Simulation summary

rhombohedral AlInMgO4 [R3m], Hg replacing Al, 1 in 4
functional: r²SCAN
remark: doubtful
M_tot per cell: 0.969 Bohr magnetons

tetragonal Hf3Si2 [P4/mbm]
functional: r2SCAN+rVV10
remark: doubtful: it includes the strain energy of another functional's geometry
ΔEf: -0.86 eV per atom

BC8 Si, neutral H interstitial, 32-atom cell, from the pure elements
functional: r²SCAN
remark: doubtful: it includes the strain energy of another functional's geometry
defect formation energy: 0.81 eV

Pt2Mo-type Ni2V (001), 7.5 Å film
functional: GGA-PBEsol
work function Φ: 5.00 eV

monoclinic ordered Hf0.5Zr0.5O2 [P21]
functional: HSE06@PBE
calculated bandgap: 5.71 eV

cubic AgLi2Sn [F-43m], Mg replacing Ag, 1 in 8
functional: GGA-PBE
substitution energy: 0.08 eV

tetragonal PbTiO3 [P4mm]
functional: SCAN
calculated bandgap: 2.10 eV

tetragonal GeO8SiTaY [I-4]
functional: DFT-LDA
energy of mixing ΔE_mix (reference states: YGe2TaO8 and YSi2TaO8, both in space group I-4): -0.858 meV/atom

ThCr2Si2-type BaRu2As2 [I4/mmm], (101) surface, 4.0 Å film
functional: GGA-PBE
IP: 4.22 eV

rhombohedral NbW4 [R-3m], Ta replacing Nb, 25% Ta
functional: GGA-PBEsol
D(E) averaged from about 0.4 eV below to about 0.4 eV above EF: 0.427 states/eV per atom

D023 Al3Zr (100) [I4/mmm], 8.0 Å film
functional: GGA-PBE
remark: doubtful: it includes the strain energy of another functional's geometry
surface energy: 1.67 J/m^2

WGeSi [Cmcm], (001) surface, 4.6 Å film
functional: r²SCAN
D(E) averaged from about 0.2 eV below to about 0.2 eV above EF: 0.843 states/eV per atom

monoclinic AsO5Ta [C2/c]
functional: MACE-MPA-0 (machine-learned potential)
remark: doubtful: it relaxed to a cell whose proportions differ from the given one's by over 8%
K0: 62 GPa

Li2HfVO4 [P4/mmm], Ag substituting for Li, 25% Ag
functional: GGA-PBEsol
a: 4.311 Å
c: 4.159 Å
average distance from the dopant site to its 6 nearest neighbors: 2.287 Å
change in average atomic volume: 5.693 %

orthorhombic ordered Si0.5Ge0.5O2 [C2221]
functional: revPBE
electron effective mass m*: 0.57 mₑ

schafarzikite-type NiO4Sb2, neutral O self-interstitial, 28-atom cell
functional: GGA-PBE
remark: not the ground state
M_tot per cell: 8 Bohr magnetons
maximum site-projected spin moment: 1.553 Bohr magnetons